{"formula": "AlPS2Se2", "sg": "P-4", "case": "neutral Al-on-P antisite, 24-atom cell", "xc": "PBE+D3(BJ)", "average outward breathing displacement of the defect's nearest neighbours [Å]": 0.164, "max. displacement of host atoms [Å]": 0.194}
{"formula": "Mo₃WS₄Se₄", "sg": "Pm, no. 6", "case": "neutral molybdenum-site vacancy (site 3 of 3), calculated in a cell of 24 atoms", "xc": "PBE+D3(BJ)", "average outward breathing displacement of the defect's nearest neighbours [Å]": -0.035, "max. displacement of host atoms [Å]": 0.510}